Calculated properties

zinc-blende InP [F-43m], Te on P's site, charge +1, no free-carrier scattering, 1e20 defects/cm³ / r²SCAN + T-matrix and Boltzmann transport (remark: this method missed its lab check on dopants that give free carriers; the defect's scattering is probably a little low) / average rate of phonon scattering by defects at 0.5 THz 0.052 ns⁻¹ / average rate of phonon scattering by defects at 1 THz 2.1 ns⁻¹ / average rate of phonon scattering by defects at 1.5 THz 71 ns⁻¹ / average rate of phonon scattering by defects at 2 THz 36 ns⁻¹ / average rate of phonon scattering by defects at 3 THz 18 ns⁻¹